DFT results

ZrSi2 (Cmcm), B migration by the interstitial mechanism, at rest B takes a site of Si and pushes that atom out, at the highest saddle for diffusion along [001], B next to 2 Si, host Si displaced off the lattice sites by r²SCAN (remark: rough, from a coarse k-mesh) -> relaxation volume 8.0 Å3